Simulation summary

When Ca5Ga6 (space group Cmmm) is calculated with r²SCAN, the cell volume per atom is 25.3 Å³/atom. When Tl2PbUBr8 (space group P-1) is calculated with HSE06, the calculated minimum vertical gap between the valence and conduction bands is 2.68 eV.